DFT results

At the PBE level, MnTiAsSb (#156) shows a cell parameter a of 3.744 angstrom, a unit-cell edge length c of 6.211 angstrom, a ρ of 6.594 g/cc and an average nearest-neighbor distance ⟨d$_{NN}$⟩ of 2.598 angstrom.